First-principles data

slab model of the orthorhombic Pca21 HfO2 (100) surface (free-standing, 6 cation layers), calcium substituted for hafnium in the outermost cation layer, 1 Ca and 1 oxygen vacancy per 51 Å² (1×2) cell, bare surfaces, polar axis along c | r2SCAN on r2SCAN+rVV10 geometries (remark: not checked against measurements; the doped film is only metastable) | solution energy per Ca from rock-salt (B1) CaO, precipitating monoclinic HfO2 -0.121 eV per Ca | dopant-induced shift in the vacuum-level step ΔE_vac (dopant side minus far side) -0.90 eV
free-standing α-Al2O3(0001) slab (corundum, R-3c) with 7 cation layers, hkl referred to a 4.8×4.8×13.0 Å cell, p(2×2) surface cell, clean surfaces, 2 Ca substituting Al and 1 O vacancy per 78 Å², dopants in the topmost cation layer | PBEsol on r2SCAN+rVV10 geometries (remark: not checked against measurements) | solution energy (taking up rock-salt CaO and giving off corundum) 0.583 eV per Ca | dopant-induced shift in the vacuum-level step ΔE_vac (dopant side minus far side) 1.14 eV